First-principles data

compound & space group & method & mean distance from the Zn site to its 2 nearest neighbours [Å] \\
\hline
ZnSCl & P21/m, no. 11 & PBE+D3(BJ) & 2.373 \\